Relaxed structures from a DFT study of these cases:
- an O vacancy with added 2 Cl near the interface of SiO2 on Si(001) (model 2)
- an O vacancy near the interface of SiO2 on Si(001) (model 2)

They can include metastable forms and reference structures, such as a clean host or a free molecule. Learned potentials proposed many of the starting structures, and made any amorphous part.

A periodic cell (Cl2H6O83Si167), relaxed in r2SCAN:
258
Lattice="12.1738 0 0 0 12.1738 0 0.0833 -0.0539 29.9199" pbc="T T T"
H 12.127 8.193 0.051
Si 9.074 6.961 0.196
Si 7.027 10.756 0.527
Si 4.12 5.254 0.661
O 7.855 7.941 0.652
Si 0.938 0.413 0.806
O 8.611 5.583 0.91
O 3.866 6.804 1.049
H 3.53 1.242 1.101
Si 10.067 3.017 1.077
Si 11.167 7.764 1.084
O 2.047 11.427 1.135
Si 4.915 1.769 1.208
Si 0.032 4.106 1.21
Si 10.91 11.649 1.244
Si 7.316 8.849 1.928
O 2.988 9.104 1.877
Si 6.146 0.059 2.202
Si 8.737 4.599 2.215
Si 1.135 2.34 2.287
Si 4.739 3.764 2.365
Si 3.542 7.654 2.406
Si 2.514 10.568 2.446
Si 9.919 1.157 2.465
Si 12.056 6.075 2.455
Si 10.992 9.663 2.456
Si 6.742 4.279 3.525
Si 5.589 8.003 3.499
Si 7.929 0.667 3.624
Si 9.03 9.194 3.611
Si 4.354 11.5 3.606
Si 2.958 3.008 3.671
Si 1.797 6.679 3.696
Si 10.272 5.465 3.809
Si 0.636 10.226 3.818
Si 11.644 1.818 3.86
Si 6.131 6.129 4.893
Si 3.677 1.166 4.967
Si 7.308 2.482 4.98
Si 2.392 4.84 5.042
Si 9.636 7.354 5.035
Si 4.938 9.716 5.008
Si 8.487 10.998 5.008
Si 10.97 3.66 5.146
Si 0.044 12.111 5.112
Si 1.22 8.431 5.159
Si 5.487 1.83 6.342
Si 4.291 5.475 6.304
Si 1.888 0.567 6.402
Si 9.111 3.038 6.415
Si 7.857 6.709 6.403
Si 11.499 7.888 6.424
Si 3.102 9.092 6.395
Si 6.701 10.362 6.4
Si 10.334 11.542 6.388
Si 0.616 4.273 6.474
Si 6.09 0.014 7.735
Si 9.741 1.195 7.746
Si 4.88 3.653 7.716
Si 3.678 7.267 7.739
Si 1.25 2.401 7.758
Si 8.498 4.874 7.76
Si 12.14 6.088 7.809
Si 7.279 8.537 7.77
Si 10.933 9.731 7.768
Si 2.47 10.921 7.755
Si 7.927 0.585 9.097
Si 11.585 1.78 9.104
Si 3.062 3.03 9.114
Si 6.688 4.245 9.124
Si 10.319 5.457 9.149
Si 1.83 6.71 9.115
Si 5.462 7.911 9.129
Si 9.112 9.131 9.126
Si 0.613 10.332 9.101
Si 4.27 11.576 9.102
Si 3.653 1.193 10.498
Si 7.305 2.384 10.459
Si 10.948 3.594 10.46
Si 2.437 4.868 10.453
Si 6.094 6.09 10.48
Si 9.722 7.315 10.479
Si 1.211 8.533 10.493
Si 4.838 9.758 10.463
Si 8.535 10.964 10.494
Si 12.197 12.138 10.496
Si 5.495 1.775 11.84
Si 9.131 2.956 11.821
Si 0.603 4.237 11.791
Si 4.262 5.475 11.82
Si 7.915 6.722 11.847
Si 11.537 7.928 11.845
Si 6.664 10.382 11.787
Si 1.841 0.55 11.892
Si 3.022 9.182 11.857
Si 10.382 11.538 11.88
Si 4.926 3.633 13.146
Si 8.527 4.82 13.101
Si 12.107 6.054 13.127
Si 3.642 7.33 13.137
Si 7.278 8.611 13.148
Si 1.251 2.434 13.159
Si 6.038 12.117 13.244
Si 9.759 1.17 13.259
Si 10.968 9.723 13.294
Si 2.408 10.915 13.369
Si 1.773 6.69 14.398
Si 3.129 2.98 14.477
Si 6.747 4.266 14.501
Si 10.286 5.432 14.504
Si 5.471 7.961 14.478
Si 7.881 0.517 14.578
Si 11.635 1.873 14.562
Si 9.046 9.238 14.579
Si 4.274 11.488 14.735
Si 0.565 10.271 14.793
Si 2.638 4.933 15.638
Si 9.265 7.203 15.689
Si 7.451 2.452 15.807
Si 6.295 6.198 15.77
Si 12.167 0.102 16.027
Si 3.718 1.253 15.983
Si 11.038 3.715 15.972
Si 1.084 8.224 16.041
Si 4.825 9.56 16.101
Si 8.465 10.98 16.143
O 7.794 6.723 16.345
Si 4.24 5.993 17.041
Si 0.917 4.314 17.061
Si 11.093 7.501 17.093
Si 5.65 2.009 17.186
Si 9.359 2.564 17.225
Si 10.117 0.224 17.253
Si 3.195 8.182 17.29
Si 1.876 0.679 17.362
Si 6.707 9.98 17.535
O 5.467 3.383 18.044
H 2.27 11.624 18.102
Cl 10.418 5.817 18.238
O 11.044 8.659 18.234
O 6.141 0.898 18.257
Si 1.636 2.71 18.551
Cl 1.226 5.832 18.576
O 8.981 3.199 18.705
Si 4.321 4.325 18.705
O 3.057 8.558 18.886
O 3.083 3.311 19.038
Si 6.078 11.662 19.032
O 6.227 7.088 19.446
Si 7.171 8.425 19.35
O 8.74 7.969 19.5
Si 10.456 11.747 19.473
Si 10.119 8.811 19.557
O 9.665 10.34 19.558
O 4.574 11.488 19.626
O 0.577 2.791 19.784
O 12.042 11.688 19.873
O 4.853 4.92 20.114
Si 8.886 3.219 20.324
O 7.14 11.754 20.26
Si 2.985 8.366 20.494
Si 5.373 6.358 20.639
H 6.814 9.22 20.551
O 9.702 0.369 20.664
O 2.323 0.056 20.781
O 7.852 2.066 20.792
O 11.047 8.583 20.833
O 10.377 3.017 20.918
O 1.493 7.956 20.948
O 8.254 4.557 20.996
O 4.09 7.285 20.997
Si 3.676 11.333 20.958
Si 8.144 0.513 21.111
Si 11.943 2.746 21.182
O 3.305 9.784 21.182
Si 0.751 12.11 21.182
Si 12.227 7.89 21.676
O 0.137 1.296 21.804
O 11.777 6.348 21.769
O 6.315 6.043 21.925
O 4.556 11.79 22.224
O 0.232 3.844 22.259
Si 7.343 4.843 22.322
O 0.685 10.961 22.29
H 7.991 0.201 22.534
O 6.556 3.499 22.794
Si 12.063 5.268 22.919
O 0.069 8.621 23.134
Si 12.224 10.191 23.543
O 8.262 5.276 23.592
O 1.179 5.794 23.718
Si 4.596 0.048 23.774
O 4.956 1.616 23.78
O 10.721 10.76 23.77
O 10.844 5.268 23.966
Si 6.111 2.679 24.117
O 3.139 11.925 24.416
Si 9.451 4.805 24.595
O 5.715 11.423 24.61
O 9.548 3.189 24.708
O 7.337 1.864 24.814
O 8.214 10.655 24.759
O 6.326 8.9 24.936
O 0.975 10.455 24.854
O 3.25 5.219 25.038
O 5.614 6.368 24.958
Si 9.736 11.109 25.009
O 9.675 0.551 25.215
O 5.505 3.753 25.151
Si 1.664 5.407 25.193
Si 6.731 10.413 25.332
Si 8.84 1.928 25.426
Si 4.757 5.119 25.525
Si 2.389 10.969 25.475
O 0.987 3.978 25.603
Si 6.068 7.622 25.872
O 3.332 9.712 25.863
O 9.248 5.473 26.063
O 1.283 6.625 26.196
O 10.321 10.189 26.203
O 2.917 2.436 26.578
O 7.413 7.265 26.693
O 0.456 1.561 26.811
Si 1.385 2.913 26.766
O 4.889 7.934 26.935
O 2.139 11.741 26.87
O 8.778 2.243 27.008
O 6.675 10.558 26.964
O 4.743 5.202 27.142
H 3.638 2.693 27.164
Si 8.307 6.042 27.253
Si 3.747 9.013 27.274
O 12.029 8.514 27.491
Si 1.104 7.443 27.584
Si 11.13 9.882 27.558
Si 0.904 0.234 27.662
O 7.326 4.839 27.746
O 2.441 8.308 27.915
O 11.998 11.221 27.85
O 5.45 2.944 28.076
O 1.144 3.706 28.139
Si 5.795 4.535 28.157
O 5.517 0.317 28.251
O 4.418 10.082 28.304
Si 5.837 10.888 28.342
O 9.282 0.16 28.481
Si 8.884 1.731 28.521
O 9.171 6.61 28.507
O 0.939 6.294 28.734
O 9.998 9.791 28.741
Si 5.874 1.695 29.032
O 1.282 0.745 29.157
O 7.469 1.838 29.291
Si 1.326 4.799 29.293
O 9.892 2.654 29.384
O 5.52 5.136 29.624
Si 9.392 11.099 29.568
O 2.901 4.723 29.736

A periodic cell (Cl2H6O83Si167, charge -2), relaxed in r2SCAN:
258
Lattice="12.1738 0 0 0 12.1738 0 0.0833 -0.0539 29.9199" pbc="T T T"
H 12.115 8.204 0.047
Si 9.062 6.966 0.181
Si 7.016 10.766 0.534
O 7.846 7.949 0.641
Si 4.101 5.259 0.664
Si 0.929 0.426 0.81
O 8.603 5.589 0.901
O 3.848 6.811 1.045
H 3.519 1.247 1.103
Si 10.053 3.026 1.081
Si 11.155 7.772 1.077
O 2.035 11.434 1.131
Si 4.903 1.777 1.213
Si 0.018 4.111 1.218
Si 10.899 11.662 1.242
Si 7.309 8.853 1.925
O 2.977 9.113 1.87
Si 6.136 0.068 2.207
Si 8.726 4.611 2.215
Si 1.126 2.347 2.294
Si 4.726 3.772 2.368
Si 3.53 7.663 2.405
Si 2.503 10.576 2.446
Si 9.911 1.165 2.47
Si 12.045 6.086 2.454
Si 10.981 9.672 2.451
Si 6.733 4.288 3.523
Si 5.58 8.011 3.493
Si 7.921 0.675 3.628
Si 9.021 9.202 3.609
Si 4.342 11.508 3.608
Si 2.948 3.015 3.678
Si 1.787 6.69 3.696
Si 10.262 5.475 3.809
Si 0.625 10.235 3.817
Si 11.636 1.824 3.868
Si 6.121 6.139 4.888
Si 3.668 1.173 4.973
Si 7.301 2.492 4.982
Si 2.381 4.851 5.044
Si 9.629 7.364 5.036
Si 4.93 9.724 5.006
Si 8.481 11.006 5.01
Si 10.961 3.67 5.148
Si 0.039 12.117 5.122
Si 1.211 8.444 5.16
Si 5.48 1.84 6.344
Si 4.282 5.488 6.301
Si 1.885 0.57 6.415
Si 9.104 3.045 6.419
Si 7.848 6.715 6.397
Si 11.492 7.899 6.427
Si 3.094 9.103 6.396
Si 6.694 10.369 6.398
Si 10.326 11.551 6.398
Si 0.607 4.28 6.479
Si 6.087 0.02 7.734
Si 4.872 3.667 7.71
Si 3.67 7.28 7.738
Si 9.731 1.205 7.758
Si 1.241 2.407 7.766
Si 8.492 4.883 7.758
Si 12.133 6.099 7.811
Si 7.272 8.541 7.763
Si 10.93 9.74 7.777
Si 2.475 10.926 7.773
Si 7.914 0.589 9.107
Si 11.579 1.786 9.117
Si 3.058 3.045 9.113
Si 6.679 4.257 9.118
Si 10.312 5.467 9.149
Si 1.824 6.724 9.117
Si 5.457 7.923 9.123
Si 9.103 9.129 9.122
Si 0.613 10.337 9.116
Si 4.284 11.581 9.121
Si 3.651 1.211 10.496
Si 7.277 2.395 10.458
Si 10.943 3.608 10.464
Si 2.43 4.881 10.452
Si 6.09 6.106 10.47
Si 9.722 7.323 10.483
Si 1.213 8.538 10.511
Si 4.865 9.76 10.484
Si 8.528 10.956 10.493
Si 12.192 12.142 10.512
Si 9.11 2.959 11.799
Si 0.597 4.265 11.797
Si 4.26 5.496 11.809
Si 7.907 6.731 11.84
Si 6.695 10.364 11.835
Si 1.844 0.577 11.891
Si 5.471 1.802 11.864
Si 11.534 7.925 11.862
Si 3.038 9.2 11.86
Si 10.37 11.502 11.879
Si 8.504 4.824 13.073
Si 3.66 7.346 13.133
Si 9.724 1.148 13.205
Si 1.234 2.46 13.157
Si 4.882 3.672 13.172
Si 12.111 6.066 13.163
Si 7.358 8.595 13.215
Si 6.021 12.124 13.245
Si 10.99 9.712 13.329
Si 2.412 10.943 13.357
Si 1.783 6.788 14.403
Si 11.579 1.844 14.482
Si 3.064 3.081 14.519
Si 6.737 4.279 14.495
Si 10.256 5.376 14.483
Si 5.503 7.966 14.477
Si 7.873 0.494 14.558
Si 9.155 9.12 14.706
Si 4.256 11.526 14.745
Si 0.617 10.268 14.793
Si 2.497 5.025 15.707
Si 7.404 2.429 15.778
Si 6.324 6.208 15.79
Si 12.159 0.111 15.939
Si 10.98 3.62 15.9
Si 9.411 7.065 15.895
Si 3.663 1.317 15.968
Si 1.046 8.26 16.09
Si 4.819 9.569 16.081
Si 8.492 10.952 16.118
O 7.832 6.68 16.387
Si 4.213 6.072 17.012
Si 0.555 4.766 17.053
Si 10.119 0.237 17.159
Si 5.599 2.045 17.171
Si 9.299 2.488 17.189
Si 1.729 0.99 17.275
Si 11.36 6.776 17.325
Si 3.169 8.251 17.293
Si 6.715 9.975 17.482
O 5.445 3.435 18
O 6.103 0.929 18.241
H 2.119 12.097 18.234
Si 1.458 3.109 18.425
Cl 10.008 5.346 18.531
Si 4.274 4.408 18.617
O 11.427 7.771 18.634
O 8.799 2.772 18.748
O 3.036 3.359 18.802
O 3.101 8.737 18.878
O 10.325 10.094 18.86
Si 6.058 11.659 18.948
Cl 1.811 6 19.179
Si 7.25 8.438 19.317
Si 10.641 11.618 19.281
O 6.318 7.086 19.419
O 8.839 8.073 19.462
Si 10.369 8.614 19.484
O 4.581 11.51 19.606
O 0.626 2.918 19.806
O 12.178 11.794 19.816
O 4.848 4.934 20.049
O 7.147 11.646 20.151
Si 8.868 2.969 20.349
Si 3.009 8.404 20.468
H 6.88 9.201 20.532
Si 5.392 6.364 20.564
O 9.729 12.003 20.574
O 2.402 0.065 20.865
O 10.39 2.841 20.855
O 4.143 7.327 20.947
O 8.193 4.315 20.972
O 11.01 8.774 20.961
Si 3.748 11.332 20.969
Si 8.237 0.172 21.099
O 8.035 1.77 21.058
O 1.512 8.188 21.057
Si 0.815 -0.008 21.174
Si 11.963 2.783 21.157
O 3.433 9.785 21.221
Si 12.233 8.028 21.717
O 0.234 1.362 21.805
O 11.783 6.48 21.78
O 6.339 5.996 21.85
O 4.652 11.814 22.229
O 0.105 3.916 22.253
Si 7.297 4.75 22.252
O 0.65 11.02 22.288
H 8.076 11.863 22.471
O 6.436 3.466 22.761
Si 12.013 5.357 22.892
O 12.234 8.687 23.22
O 8.214 5.179 23.537
Si 12.202 10.268 23.549
O 1.141 5.811 23.725
Si 4.605 0.044 23.778
O 10.694 10.828 23.78
O 4.911 1.618 23.867
O 10.788 5.364 23.946
Si 6.077 2.685 24.119
O 3.139 11.899 24.389
Si 9.419 4.817 24.555
O 9.588 3.209 24.733
O 5.708 11.442 24.664
O 7.342 1.907 24.792
O 8.204 10.656 24.808
O 0.929 10.553 24.882
O 3.219 5.201 25.038
O 5.57 6.389 24.962
O 6.3 8.913 24.953
Si 9.722 11.137 25.025
O 9.649 0.574 25.25
O 5.509 3.775 25.166
Si 1.633 5.411 25.185
Si 8.834 1.963 25.425
Si 6.718 10.419 25.362
Si 4.728 5.125 25.522
Si 2.369 10.999 25.474
O 0.946 3.99 25.611
Si 6.026 7.635 25.881
O 3.275 9.717 25.88
O 9.178 5.496 26.021
O 1.279 6.626 26.208
O 10.324 10.215 26.212
O 2.89 2.459 26.571
O 7.362 7.276 26.717
O 0.434 1.569 26.82
Si 1.356 2.926 26.766
O 4.847 7.948 26.943
O 2.157 11.786 26.873
O 8.746 2.272 27.013
O 6.662 10.545 26.998
O 4.713 5.211 27.142
H 3.611 2.701 27.162
Si 8.271 6.048 27.24
Si 3.708 9.028 27.287
O 12.009 8.514 27.492
Si 1.085 7.444 27.59
Si 11.129 9.894 27.56
Si 0.907 0.247 27.666
O 7.299 4.842 27.747
O 2.413 8.315 27.942
O 12.02 11.218 27.862
O 5.425 2.948 28.077
O 1.122 3.71 28.145
Si 5.768 4.54 28.152
O 5.499 0.321 28.258
O 4.388 10.095 28.315
Si 5.814 10.891 28.361
O 9.271 0.178 28.477
Si 8.865 1.749 28.519
O 9.151 6.608 28.491
O 0.913 6.295 28.741
O 9.994 9.81 28.741
Si 5.855 1.702 29.037
O 1.278 0.763 29.161
O 7.45 1.847 29.291
Si 1.305 4.801 29.3
O 9.872 2.668 29.387
O 5.498 5.141 29.62
Si 9.381 11.117 29.565
O 2.882 4.729 29.737

A periodic cell (Cl2H6O83Si167, charge +2), relaxed in HSE06:
258
Lattice="12.1738 0 0 0 12.1738 0 0.0833 -0.0539 29.9199" pbc="T T T"
H 12.099 8.155 0.076
Si 9.043 6.942 0.233
Si 7.035 10.746 0.547
Si 4.106 5.245 0.675
O 7.828 7.924 0.686
Si 0.925 0.408 0.846
O 8.587 5.572 0.96
Si 10.056 3.007 1.112
O 3.873 6.791 1.081
Si 11.139 7.745 1.111
H 3.521 1.223 1.156
Si 4.908 1.752 1.232
Si 0.014 4.097 1.232
O 2.036 11.426 1.168
Si 10.907 11.639 1.287
Si 7.302 8.842 1.95
O 2.973 9.091 1.905
Si 6.147 0.046 2.217
Si 1.121 2.336 2.311
Si 8.726 4.582 2.251
Si 4.735 3.752 2.376
Si 3.531 7.644 2.424
Si 9.915 1.146 2.5
Si 12.034 6.061 2.481
Si 10.981 9.645 2.48
Si 2.505 10.556 2.463
Si 6.729 4.261 3.546
Si 5.577 7.997 3.514
Si 7.92 0.654 3.641
Si 9.017 9.181 3.627
Si 4.351 11.487 3.613
Si 2.952 2.997 3.679
Si 1.781 6.665 3.707
Si 10.26 5.448 3.837
Si 0.625 10.21 3.833
Si 11.64 1.809 3.885
Si 6.117 6.118 4.898
Si 3.67 1.152 4.968
Si 7.295 2.466 4.995
Si 2.379 4.826 5.048
Si 9.619 7.343 5.046
Si 4.924 9.704 5.016
Si 8.475 10.985 5.016
Si 0.037 12.095 5.125
Si 10.957 3.645 5.166
Si 1.206 8.415 5.167
Si 5.474 1.814 6.346
Si 4.277 5.465 6.302
Si 1.886 0.549 6.406
Si 9.097 3.019 6.427
Si 7.84 6.694 6.406
Si 11.482 7.875 6.425
Si 3.087 9.078 6.394
Si 6.688 10.345 6.398
Si 10.32 11.528 6.39
Si 0.606 4.257 6.482
Si 6.076 -0.009 7.727
Si 4.866 3.642 7.707
Si 3.661 7.256 7.733
Si 9.725 1.174 7.752
Si 1.237 2.379 7.756
Si 8.481 4.859 7.758
Si 12.122 6.076 7.804
Si 7.26 8.522 7.765
Si 10.915 9.718 7.762
Si 2.466 10.901 7.757
Si 7.906 0.552 9.089
Si 11.573 1.757 9.102
Si 3.052 3.013 9.099
Si 6.672 4.228 9.115
Si 10.301 5.443 9.14
Si 1.81 6.703 9.101
Si 5.442 7.901 9.12
Si 9.093 9.115 9.113
Si 0.595 10.328 9.084
Si 4.273 11.544 9.104
Si 7.267 2.35 10.432
Si 10.927 3.576 10.44
Si 2.418 4.856 10.423
Si 3.64 1.168 10.467
Si 6.069 6.08 10.457
Si 9.703 7.304 10.462
Si 1.195 8.534 10.466
Si 4.853 9.736 10.482
Si 8.52 10.935 10.491
Si 12.179 12.114 10.498
Si 5.466 1.731 11.821
Si 9.102 2.9 11.77
Si 0.587 4.224 11.758
Si 4.239 5.456 11.787
Si 7.891 6.708 11.818
Si 11.519 7.939 11.813
Si 2.997 9.188 11.826
Si 6.688 10.344 11.831
Si 1.837 0.544 11.864
Si 10.358 11.503 11.877
Si 8.44 4.76 13.002
Si 1.228 2.424 13.122
Si 4.863 3.592 13.097
Si 12.085 6.059 13.062
Si 3.62 7.33 13.073
Si 9.715 1.135 13.233
Si 7.319 8.559 13.21
Si 10.959 9.698 13.309
Si 2.424 10.929 13.344
Si 6.034 12.098 13.253
Si 10.231 5.362 14.335
Si 1.758 6.686 14.331
Si 6.68 4.195 14.432
Si 5.423 7.957 14.443
Si 11.61 1.822 14.489
Si 3.078 2.968 14.464
Si 7.867 0.504 14.593
Si 9.103 9.236 14.717
Si 4.274 11.475 14.742
Si 0.561 10.37 14.753
Si 9.064 7.025 15.518
Si 2.583 4.955 15.611
Si 6.129 6.113 15.647
Si 7.395 2.442 15.81
Si 10.927 3.661 15.814
Si 1.324 8.384 15.894
Si 3.687 1.248 15.966
Si 12.143 0.151 16.053
Si 4.914 9.562 16.111
O 7.643 6.617 16.211
Si 8.471 11.02 16.209
Si 0.799 4.172 16.856
Si 4.181 5.981 17.017
Si 5.595 1.98 17.181
Si 9.311 2.62 17.195
Si 10.1 0.308 17.288
Si 3.309 8.216 17.292
Si 1.864 0.725 17.371
Cl 10.168 6.364 17.401
Si 12.004 7.51 17.476
Si 6.77 9.959 17.587
O 5.368 3.33 18.061
O 6.092 0.841 18.209
H 2.232 11.695 18.156
Si 1.584 2.766 18.545
Cl 0.766 5.899 18.538
O 11.459 8.546 18.538
O 9.075 3.415 18.627
Si 4.305 4.362 18.698
O 2.989 8.5 18.874
O 2.957 3.508 19.023
Si 6.054 11.641 19.046
O 9.82 10.314 19.341
Si 7.348 8.423 19.408
O 6.35 7.131 19.519
O 8.935 7.947 19.483
Si 10.477 11.786 19.493
O 4.557 11.467 19.638
O 0.514 2.904 19.742
Si 10.283 8.828 19.655
O 12.056 11.764 19.895
O 4.889 4.975 20.063
Si 8.899 3.264 20.244
O 7.114 11.746 20.264
O 7.878 2.053 20.52
Si 2.979 8.355 20.501
H 7.098 9.241 20.612
O 9.663 0.23 20.739
Si 5.428 6.382 20.654
O 2.335 0.073 20.791
O 10.352 2.949 20.867
O 8.276 4.555 20.991
O 4.13 7.309 20.961
O 1.488 7.933 20.961
O 11.061 8.737 21.034
Si 3.67 11.329 20.982
Si 8.106 0.554 21.076
Si 0.77 -0.014 21.214
Si 11.921 2.797 21.17
O 3.271 9.782 21.155
O 0.194 1.378 21.786
O 11.741 6.445 21.842
Si 0.094 7.962 21.796
O 6.325 6.003 21.942
O 0.158 3.933 22.208
Si 7.369 4.812 22.334
O 0.675 11.033 22.329
O 4.545 11.742 22.252
H 7.88 0.422 22.513
O 6.623 3.435 22.756
Si 12.029 5.321 22.961
O 0.207 8.689 23.232
O 8.274 5.25 23.598
Si 0.087 10.267 23.614
O 5.005 1.593 23.738
O 1.167 5.8 23.736
Si 4.628 0.034 23.798
O 10.738 10.765 23.813
O 10.826 5.29 24.008
Si 6.137 2.666 24.104
O 3.186 11.958 24.474
Si 9.442 4.803 24.64
O 5.752 11.408 24.61
O 7.35 1.88 24.842
O 9.56 3.192 24.751
O 8.232 10.64 24.788
O 0.997 10.573 24.909
O 3.243 5.237 25.025
O 5.612 6.369 24.959
O 6.342 8.889 24.96
Si 9.745 11.11 25.05
O 5.494 3.767 25.073
O 9.673 0.552 25.232
Si 1.662 5.413 25.214
Si 6.749 10.397 25.36
Si 8.849 1.928 25.463
Si 4.75 5.115 25.507
Si 2.422 11.028 25.545
O 0.982 3.987 25.616
Si 6.057 7.612 25.889
O 3.323 9.742 25.915
O 9.218 5.478 26.091
O 1.278 6.625 26.215
O 10.335 10.2 26.241
O 2.917 2.487 26.559
O 7.384 7.248 26.731
O 0.46 1.569 26.845
Si 1.382 2.924 26.782
O 4.861 7.919 26.927
O 2.177 11.795 26.937
O 8.783 2.227 27.043
O 6.673 10.553 26.985
O 4.745 5.164 27.12
H 3.616 2.632 27.203
Si 8.278 6.03 27.291
Si 3.742 9.004 27.303
O 12.034 8.516 27.515
Si 1.101 7.44 27.606
Si 11.147 9.887 27.592
Si 0.909 0.251 27.706
O 7.307 4.816 27.766
O 2.439 8.298 27.937
O 12.026 11.219 27.873
O 5.432 2.917 28.095
O 1.145 3.713 28.154
Si 5.775 4.508 28.159
O 5.5 0.291 28.284
O 4.438 10.043 28.343
Si 5.841 10.87 28.367
O 9.29 0.157 28.526
O 9.138 6.588 28.548
Si 8.875 1.72 28.557
O 0.927 6.293 28.753
O 10.021 9.797 28.776
Si 5.86 1.672 29.051
O 1.255 0.761 29.205
O 7.451 1.812 29.307
Si 1.307 4.799 29.312
O 9.865 2.649 29.429
O 5.483 5.118 29.617
Si 9.402 11.094 29.601
O 2.867 4.723 29.789
